First-principles data

r2SCAN+rVV10 gives ZrO2 (polar orthorhombic Pca2₁) doped with Nd on 6.25% of the cation sublattice and charge-balanced by vacancies on 1.56% of O sites (zero pressure, one Zr30Nd2O63 SQS) a mean Nd charge state from Bader partitioning, positive for electron loss of 2.20 e, a mean Zr charge state from Bader partitioning, positive for electron loss of 2.69 e and a mean O charge state from Bader partitioning, positive for electron loss of -1.35 e. r2SCAN+rVV10 gives monoclinic (P21/c) ZrO2 with Nd on 6.25% of the cation sites and compensating vacancies on 1.56% of the O sites (clamped to the polar phase's (111) plane at 0% biaxial strain, in its own lowest orientation, one quasi-random Zr30Nd2O63 cell) a mean Nd charge state from Bader partitioning, positive for electron loss of 2.18 e, a mean Zr charge state from Bader partitioning, positive for electron loss of 2.67 e and a mean O charge state from Bader partitioning, positive for electron loss of -1.34 e. r2SCAN+rVV10 predicts that antipolar o-HfO2 (Pbca) with 12.5% Nd cation substitution compensated by 3.12% vacancies on the O sublattice (zero pressure, one Hf28Nd4O62 SQS) has a mean Nd charge state from Bader partitioning, positive for electron loss of 2.21 e, a mean Hf charge state from Bader partitioning, positive for electron loss of 2.72 e and a mean O charge state from Bader partitioning, positive for electron loss of -1.37 e.